H solute in the Σ19 (331)/[1-10] symmetrical tilt grain boundary of fcc Cu, most stable site, solute coverage of 1 atom per 1.11 nm² by r²SCAN → d_min(H-Cu) at the H solute 1.78 Å, q_Bader of the H solute -0.29 e, Voronoi volume V_V of solute H 7.5 Å^3